{"formula": "ferroelectric LiNbO3", "sg": "R3c, rhombohedral", "case": "Na_Li defect, optimal growth conditions for doping, Na at -2.69 eV and Li at -2.97 eV on a chemical-potential scale where the pure elements are 0", "xc": "r2SCAN with HSE06 band edges", "remark": "not checked against measurements", "formation energy with Fermi level at valence band top (charge +4) [eV]": -3.23, "formation energy with Fermi level at valence band top (charge +3) [eV]": -2.37, "formation energy with Fermi level at valence band top (charge 0) [eV]": 0.43, "formation energy with Fermi level in mid gap [eV]": 0.43}
{"formula": "2H-MoSe2", "sg": "P6_3/mmc, hexagonal", "case": "N_i defect, growth conditions chosen to minimise the dopant's formation energy, N chemical potential -1.03 eV referenced to the element", "xc": "r2SCAN+rVV10 with HSE06 band edges", "remark": "not converged with the cell's size; a lower state may be missing; not checked against measurements", "formation energy with Fermi level at valence band top (charge +1) [eV]": 3.34}